Calculated properties

compound & space group & case & theory & remark & result \\
\hline
CoIr3 & I4/mmm & +2% uniaxial strain along [001] & DFT-LDA & doubtful & energy relative to the unstrained cell 7.430 meV/atom; uniaxial stress, positive in tension 9.108 GPa \\
Hf4ZrMn5 & P4/mmm & spins alternating (100) planes & DFT (PBEsol) & doubtful & density of states within about 0.4 eV of the Fermi level 1.416 states/eV per atom \\
CaNbB4 & P6/mmm & - & r2SCAN meta-GGA & - & density of states within about 0.2 eV of the Fermi level 0.319 states/eV per atom; shear modulus (Hill average) 190.4 GPa; Young's modulus (Hill average) 430.0 GPa; elastic constant C11 506.9 GPa; elastic constant C12 50.12 GPa; elastic constant C13 65.76 GPa \\
IOSc & C2/m & -3% biaxial strain in the (100) plane, other dimensions held & r²SCAN+rVV10 & - & calculated smallest direct gap 2.578 eV \\
Mn2Sn2Yb & I4/mmm & - & MS-B86bl & not the ground state; 4f moments left out & net magnetic moment 1.57 μB/atom \\
NaTaF6 & R-3m & - & r2SCAN meta-GGA & doubtful & mean electron effective mass 2.40 m_e \\
In4Sb2SeSn & I-42m & - & MACE-MPA-0 (machine-learned potential) & - & formation energy -0.18 eV/atom \\
Al3As5Ga4P2 & Imm2 & - & r2SCAN meta-GGA & - & hole mass (harmonic mean over directions) 0.217 m_e \\